1. Zr-Zn-In compound Zr2ZnIn, slab model of the (100) surface, thickness ≈ 11 Å, indexed as {110} in the underlying tetragonal cell, Sn substituted for the outermost In: vdW-DF-cx electronic density of states near the Fermi level (within about 0.2 eV) 0.896 states/eV per atom